hafnium titanium oxide HfTi3O8 (Immm, orthorhombic) by CHGNet 0.3.0 (machine-learned potential) (remark: doubtful: the cell and its end members may not have kept one structure) -> mixing energy relative to TiO2 and HfO2 in the P42/mnm structure 9.968 meV/atom